{"formula": "hydrogen loss from adsorbed CH3CH2OH (CH3CH2OH* → CH3CHOH* + H*) on the Rh(111) slab carrying 1.9 preadsorbed C5H4Me groups per nm²", "case": "1.57 nm² cell", "xc": "rev-vdW-DF2", "remark": "not checked against measurements", "reaction energy with each species adsorbed separately [eV]": -0.09}